DFT results

According to DFT-LDA, AuPtIrMn in No. 47 (lattice fixed to that of TiIrPtAu) has a magnetic moment per atom of 0.94 Bohr magnetons per atom.
At the hybrid DFT (HSE06) level, SnNiFe$_2$ in No. 216 shows a magnetic moment per atom of 1.50 Bohr magnetons per atom.